First-principles data

r2SCAN gives cubic strontium difluoride (biaxially strained by -2.25% in the (001) plane) a calculated smallest direct gap of 7.782 eV. HSE06@PBE gives rhombohedral germanium(II) telluride (biaxially strained by +2.25% in the (0001) plane) a calculated smallest direct gap of 1.034 eV. HSE06@PBE gives a two-dimensional structure of ZnO (zinc monoxide) (in-plane εxx = εyy = +3%) a calculated smallest direct gap of 4.419 eV. GW (G0W0 from PBE) gives perovskite KMgF3 (Pm-3m) a calculated smallest direct gap of 11.68 eV.